DFT results

[r²SCAN] Ca/Si co-substituted wurtzite AlN with cation-site fractions of 8.33% Ca and 8.33% Si, (0001) film at +1% biaxial strain, one quasi-random Al40Ca4Si4N48 cell, uniform polarization reversal through the layered hexagonal structure (remark: the same calculation in r2SCAN+rVV10 missed its lab check; real films switch at far lower fields): intrinsic switching field from the maximum slope of the energy path, forward = 37.3 MV/cm, intrinsic coercive field from the maximum slope of the switching path, backward = 38.1 MV/cm
[r²SCAN] O2Si (P3_121), α-quartz structure, in compression along [10-10], other stresses relaxed: E (small strain) = 76 GPa
[r²SCAN] Cl substituting for Ni at the coincidence interface of NiAl(110) with Si-terminated 3C-SiC(111), one solute atom per 1.16 nm², matched at 10:14 surface cells, rotated by 10.9°, SiC strained by 1.4% and -0.6% (remark: this method missed its lab check; an idealized interface, with no sites tried inside the SiC): Rice-Wang embrittlement energy per solute atom, signed negative for embrittlers and positive for cohesion enhancers, solute ending up on the NiAl fracture surface = -2.28 eV, segregation-induced change in W_sep per unit area (solute staying on the NiAl fracture surface) = -0.32 J/m2
[r2SCAN ΔSCF on r2SCAN+rVV10 geometries] Ru(0001)-(2×2) with 0.25 ML of O in hcp sites, C atom (bonded to 3 H and C; one of 2 alike) of intact adsorbed Ru(EtCp)2, coverage 0.99 per nm² (remark: its lab check passed, but had no case like this; the hole is probably overscreened in this small cell): Fermi-referenced C 1s XPS binding energy calibrated to a single measured peak = 284.86 eV
[LAK + Boltzmann transport with a constant mean free path] Ti3AuH3 (Pm-3n), r2SCAN structure (remark: the same calculation in r2SCAN missed its lab check): low-field ordinary Hall constant at 295 K (positive if hole-like) = 3.68 ×10⁻¹⁰ m³/C
[r²SCAN] low-density amorphous InGaZnO4 (5.24 g/cm³), O atom (bonded to 1 In, 1 Ga and 2 Zn; 3.28 Å from the defect) at an O vacancy (charge 0; the missing O was bonded to 1 Ga and 2 Zn; nearest metals Ga at 1.4 Å, Zn at 1.6 Å, Zn at 2.4 Å, Zn at 3.2 Å and In at 3.5 Å) (remark: not checked against measurements; a learned potential made the glass; with the core hole its sign may differ): O 1s BE shift (initial state only) vs. mean O BE of the defect-free film = 0.18 eV, initial-state O 1s core-level shift (CLS) from the same atom's binding energy in the pristine structure = -0.33 eV
[B3LYP-D4/C-PCM] the first transition state in the aqueous oxidation of the Ge-Si bond of GeH2(OH)-SiH3 (a cluster model of SiGe) by peracetic acid, 3 further explicit waters, etchant at 1 mol/L, multistep oxidation; at this point: Si-O forms: length of the Ge–Si bond to the leaving group = 2.392 Å, imag. freq. (abs. value) = 32 1/cm
[r2SCAN+rVV10] sodium and gallium co-doped ZnO, rocksalt phase, at 25% and 25% of the cation sites, respectively, stress-free, one quasi-random Zn24Na12Ga12O48 cell: ECN(O) = 5.3, d_mean(O), bond length = 2.103 Å
[scalar-relativistic CCSD(T)] isolated neutral Kr–Ru atom pair, lowest electronic state found, head-on collision, by centre-of-mass energy (remark: not checked against measurements; less sure, as one determinant describes the pair poorly): closest-approach distance at 1 eV = 2.302 Å
[scalar-relativistic LDA] isolated neutral As–Cs atom pair, lowest electronic state found, head-on collision, by centre-of-mass energy (remark: not checked against measurements): closest-approach distance at 1 eV = 2.133 Å, closest-approach distance at 3 eV = 1.986 Å, closest-approach distance at 10 eV = 1.753 Å, closest-approach distance at 30 eV = 1.498 Å, closest-approach distance at 100 eV = 1.191 Å, closest-approach distance at 300 eV = 0.921 Å
[GGA-PBEsol] diffusion of the Si vacancy in bulk C54 TiSi2 (remark: the same calculation in r2SCAN missed its lab check): E_m = 0.48 eV
[r2SCAN ΔSCF on r2SCAN+rVV10 geometries] Si(100)-(2×1), with one NH2 and one H on each dimer, and every NH2 on the same side of the row, F atom (bonded to Si of the surface; one of 3 alike) of reacted ClF3 (split into Cl (on Si) and 3 × F (on Si)), coverage 0.85 per nm² (remark: not checked against measurements; other products may be lower): F 1s binding energy shift relative to the average over inequivalent F atoms bonded to Cl in gas-phase ClF3 = -3.81 eV, initial-state part of the F 1s shift (relative to F bonded to Cl in gaseous ClF3, the mean over its unlike such atoms) = -2.13 eV, final-state (screening) part of the F 1s shift (relative to F bonded to Cl in gaseous ClF3, the mean over its unlike such atoms) = -1.68 eV
[r2SCAN+rVV10] clean (-111)-oriented monoclinic ZrO2 surface, N atom (bonded to 2 C and Si, and to Zr of the surface; one of 2 alike) of intact adsorbed SiMe2(NMe2)2, coverage 0.75 per nm²: length of the shortest nitrogen–carbon bond = 1.48 Å, maximum N–C bond length = 1.49 Å, bonded N–Si distance = 1.80 Å, adsorbate–substrate bond distance d(N–Zr) = 2.54 Å, height h above the top non-H atom of the adsorbate-free slab = 1.7 Å
[LAK on r2SCAN geometries] amorphous In-Ga-Zn oxide (In:Ga:Zn = 2:1:3), O atom (bonded to 3 In; to 3 In and 1 Zn without the defect; 2.76 Å from the defect) at an O vacancy holding two H (charge 0; as two H on metals; the missing O was bonded to 1 In and 2 Zn; nearest metals Zn at 2.2 Å, In at 2.2 Å, Zn at 2.4 Å, In at 2.9 Å and Zn at 3.2 Å) (remark: such values missed their lab check; a learned potential made the glass): ¹⁷O C_Q = 5.00 MHz
[r2SCAN + defect scattering theory] MoSi2 (I4/mmm), Cr on Mo's site (remark: not checked against measurements; only the initial slope, as a whole at.% may add far less; may not be converged with the cell's size): Tr(Δρ_0)/(3c) (c → 0) = 2.06 μΩ cm per at.%, Δρ_0,a/c in the dilute limit = 2.82 μΩ cm per at.%, Δρ_0,c per at.% in the dilute limit = 0.519 μΩ cm per at.%
[PBEsol on rescaled r2SCAN geometries] Ni2Si (Pnma), C trapped at a vacancy of Si (remark: not checked against measurements): log10 of the vacancy-to-host-atom ratio at which half of the carbon is trapped at 100 °C = -21.8, log10 of the vacancy-to-host-atom ratio at which half of the carbon is trapped at 400 °C = -12.5, log10 of the vacancy-to-host-atom ratio at which half of the carbon is trapped at 800 °C = -8.2
[r2SCAN+rVV10] PH3 on unpassivated, bare Cu(111), coverage 1.14 per nm², intact: shortest adsorbate–surface P–Cu distance = 2.22 Å, largest change in P-H bond length on adsorption = -0.006 Å
[r²SCAN] fluorite-type NiSi2, substitutional Cr on the Ni site (remark: not checked against measurements): elastic dipole P, with P_ij = P δ_ij (positive for expansion of the host) = -2.5 eV
[HSE06-D3(BJ)//r2SCAN+rVV10] β-ZrF4(100) + 1 ZrF4 unit, reaction Zr* + 4 F* + Zn(C2H5)2(g) → ZrF3(C2H5)(g) + ZnF(C2H5)(g) at the added Zr atom (originally bonded to 6 F), 1.54 nm² cell (remark: r2SCAN+rVV10 missed its lab check on which materials etch): overall ΔE per removed atom = 2.74 eV
[rev-vdW-DF2] reaction Ir(acac)* → Ir* + acac* on Al/Ir-terminated IrAl(110), acac: acetylacetonate (remark: this method missed its lab check; the saddle is mainly another motion than the bond's breaking): E_TS − E_IS, with the adsorbed reactant as initial state = 1.07 eV
[PBEsol on HSE06 geometries] 3C-GaP, native Ga interstitial, charge 0, spin 1/2, about Cs symmetry, nucleus: Ga with 3 P at 2.30 to 2.43 Å and 1 Ga at 2.67 Å, part of the defect and with the most spin (remark: this charge is never the stable one; the state is in doubt): local spin population from Voronoi analysis = 0.291 electrons
[r2SCAN with half a core hole] amorphous In-Ga-Zn oxide (In:Ga:Zn = 4:1:1), O atom (neighbours In at 2.00 Å (which has 5 O), In at 2.06 Å (6 O), In at 2.19 Å (5 O)), defect-free, quenched sample 3, 1 eV broadening, energy scale calibrated to ZnO's measured peak (remark: not checked against measurements; a learned potential made the glass): O K-edge XANES peak height (absolute cross section, peak 1 of 5) = 0.99 Mb, σ_peak (O K-edge, 2nd of 5 peaks) = 0.76 Mb, peak absorption cross section σ_peak at the oxygen K edge (3rd peak out of 5) = 0.73 Mb, O K-edge NEXAFS peak height (absolute cross section, 4th of 5 peaks) = 0.68 Mb, O K-edge NEXAFS peak height (absolute cross section, 5th of 5 peaks) = 0.48 Mb
[DFT-LDA] rs-ZnO with 41.7 cation% Mg, stress-free, one quasi-random Zn28Mg20O48 cell (remark: not checked against measurements): lattice constant a = 4.192 Å
[B2GP-PLYP-D3(BJ)//ωB97X-D3(BJ)] gas-phase ion-pair formation e⁻ + SiMe3(OEt) → SiMe3⁺ + OEt⁻ + e⁻ (remark: not checked against measurements): 0 K thermochemical threshold energy = 9.58 eV